{"compound": "amorphous Al2O3 on amorphous In3GaZn2O8", "system": "O vacancy with added 2 H (charge +4; 2.3 Å into the amorphous In3GaZn2O8 from the interface; nearest its centre are In at 1.6 Å, O at 2.1 Å and O at 2.1 Å) in a stack", "method": "PBEsol on HSE06 geometries", "remark": "atoms' shifts narrowly missed their lab check; one small model of the interface; includes a wider rearrangement of the stack; an unsure alignment; the passivant doesn't stay bonded at the defect; the defect has rebonded away from its first site", "initial-state shift in the 2p binding energy of one gallium atom caused by the defect centered 3.8 Å away [eV]": 0.60, "initial-state shift in the 2p binding energy of one aluminum atom caused by the defect centered 4.1 Å away [eV]": 0.93, "initial-state shift in the 2p binding energy of one aluminum atom caused by the defect centered 4.3 Å away [eV]": 0.48, "initial-state shift in the 1s binding energy of one oxygen atom caused by the defect centered 4.5 Å away [eV]": 0.66, "initial-state shift in the 3d binding energy of one indium atom caused by the defect centered 4.5 Å away [eV]": 0.59, "initial-state shift in the 1s binding energy of one oxygen atom caused by the defect centered 4.7 Å away [eV]": 0.54}